Calculated properties

diffusion of B within the plane of the Σ3 (112)/[1$\bar{1}$0] symmetric tilt GB of FCC Ir | PBEsol (remark: the same calculation in r2SCAN missed its lab check) | ΔE for moving the solute from its most stable bulk Ir site to the segregation site (negative = downhill) -1.73 eV
O vacancy in the vicinity of the a-SiO$_{2}$/a-Hf$_{0.5}$Zr$_{0.5}$O$_{2}$ interface, 5.4 Å into the amorphous SiO2 from interface 1, total charge 0, reaction: Si-Si + H2 → Si-H + H-Si | RPBE (remark: one path at one site in one model; not checked against measurements) | barrier for the forward reaction 3.53 eV
polar orthorhombic (Pca21) Hf$_{0.5}$Zr$_{0.5}$O$_{2}$ with Ba on 6.25% of the cation sites and compensating vacancies on 3.12% of the O sites, clamped to the polar phase's (001) plane at -2% biaxial strain, in its own lowest orientation, one quasi-random Hf15Zr15Ba2O62 cell | HSE06 on r2SCAN+rVV10 geometries (remark: not checked against measurements) | total energy relative to the ferroelectric orthorhombic (Pca2_1) film -26.3 meV per formula unit
gas-phase dissociative ionization e⁻ + TiCl3(hmds) → TiCl2(hmds) + Cl⁺ + 2 e⁻, hmds: bis(trimethylsilyl)amido | B2GP-PLYP-D3(BJ)//ωB97X-D3(BJ) (remark: not checked against measurements) | thermodynamic energy threshold E$_{thr}$ at 0 K 17.06 eV
amorphous In-Zn oxide (In:Zn = 1:1), O atom (neighbours Zn at 2.02 Å (which has 5 O), Zn at 2.05 Å (5 O), In at 2.23 Å (5 O), In at 2.31 Å (6 O); 2.51 Å from the defect) at an O vacancy with one H 2.0 Å away (charge -1; as H on metal; the missing O was bonded to 3 In and 1 Zn; the metals nearest to the vacant site are Zn at 1.5 Å, In at 2.0 Å, In at 2.3 Å, In at 2.8 Å and In at 3.0 Å) | r2SCAN ΔSCF (remark: not checked against measurements; a learned potential made the glass; it may ionize in a larger cell; metals trap two of the electrons, and in HSE06 such forms are almost never as stable as charge +1; without the cell's charged background, about 0.2 eV higher per unit of positive charge) | O 1s binding energy relative to the average for oxygen in the defect-free film -1.07 eV
SiH$_{3}$N(CH$_{3}$)$_{2}$(ads) → N(CH$_{3}$)$_{2}$(ads) + SiH$_{3}$(ads) on TaSi$_{2}$(10$\bar{1}$2) (Si termination, I precoverage 6.5 nm⁻²), 1.53 nm² cell | harmonic transition-state theory on rev-vdW-DF2 (remark: this method missed its lab check on clean surfaces' barriers; the surface itself rearranges; an adsorbed state may be short-lived; it may split as it lands; the layer rearranges into a higher form than its reference, and a lower one may exist; the search may have missed a lower arrangement of the layer; may be too fast, as any rise to the separated fragments isn't counted) | base-10 logarithm of the forward reaction rate constant in s⁻¹ at 200 °C -20.8 | base-10 logarithm of the forward reaction rate constant in s⁻¹ at 300 °C -15.5 | base-10 logarithm of the forward reaction rate constant in s⁻¹ at 400 °C -11.9
cubic ZrN (space group No. 225), free-standing (111) slab, 3.04 nm thick,, 23 atomic layers, both faces Zr-terminated | r2SCAN (remark: magnetic here, unlike the bulk, perhaps spuriously; functionals differ widely on its moments) | largest atomic moment, m$_{max}$ 0.31 μ_B | algebraically smallest magnetic moment on any atom (largest moment defined as positive) -0.31 μ_B | summed site magnetic moments Σm_i per 23-atom cell 0.00 μ_B
SiC (space group F-43m), in shear on (110) along [1-10], other stresses relaxed | RPBE | Cauchy shear stress at 1.4% shear strain 1.78 GPa | Cauchy shear stress at 3.5% shear strain 4.43 GPa | Cauchy shear stress at 7% shear strain 8.73 GPa | Cauchy shear stress at 10.5% shear strain 12.8 GPa | Cauchy shear stress at 14% shear strain 16.5 GPa | Cauchy shear stress at 17.5% shear strain 19.9 GPa